Computed values

Calculations on Fe3B2 [P4/mbm] with DFT (r2SCAN) yield a density of 7.12 g cm⁻³, an energy relative to competing phases of -4 meV/atom, a cohesion energy of 5.52 eV atom⁻¹ and a density of states at the Fermi energy of 0.43 per eV per atom.
With r2SCAN+rVV10, we obtain for BaCuSiTe$_3$ [#7] a G of 15 GPa and a Young's modulus of 37 GPa.
Calculations on defect chalcopyrite zinc gallium telluride (temperature: 300) with Boltzmann equation in PET-MAD, on a structure that the potential relaxed and DFT didn't yield a relative coherence contribution to the lattice thermal conductivity at 300 K (BTE, machine-learned potential) of 0.67 %, a relative weight of the four-phonon channel in the scattering of phonons that carry heat, from MLIP-based Boltzmann transport at 300 K of 7.2 %, a phonon mean-free-path at a normalised accumulated thermal conductivity of 0.5 at 300 K (Peierls–Boltzmann equation, ML interatomic potential) of 99.5 nm, a κ$_{lat}$ (a axis, 300 K, MLIP-BTE) of 5.81 W/m-K, a b-axis lattice thermal conductivity at 300 K (machine-learned interatomic potential, phonon BTE) of 5.81 W/m-K and a lattice thermal conductivity along [001] at 300 K obtained by solving the BTE with MLIP force constants of 6.83 W/m-K.
With G0W0@r2SCAN, before the exciton, we obtain for BaBS3 [P21/c] a theoretical fundamental gap from G0W0 without electron–hole interaction of 4.43 eV.
Calculations on Ti$_3$N [#194] with DFT (r2SCAN) yield a bulk modulus of 160 GPa.
With r2SCAN+rVV10, we obtain for CaFe$_4$O$_6$ [#63] a ΔH$_f$ of -1.92 eV atom⁻¹.
Calculations on ordered AlSb$_{0.5}$P$_{0.5}$ [#160] with Boltzmann equation in r2SCAN yield a proportion of κ$_L$ due to wave-like phonon tunnelling at 300 K (Boltzmann equation, r2SCAN) of 0.15 %, a κ$_L$ anisotropy (max/min) at 300 K from the r²SCAN phonon BTE of 1.42, a smallest principal value of the lattice thermal conductivity tensor at 300 K from the Boltzmann transport equation with r²SCAN of 29.57 W/m-K, an average relative linewidth ⟨Γ/ω⟩ at 300 K from the r2SCAN phonon Boltzmann equation of 0.41 % and an average κ$_L$ (r2SCAN, 300 K) of 37.9 W/m-K.
Calculations on Zr3SiO8 [I-42m] with DFT (r2SCAN) yield a highest thin-film figure of merit for energy harvesting (e31,f²/ε) of 162.0 GPa.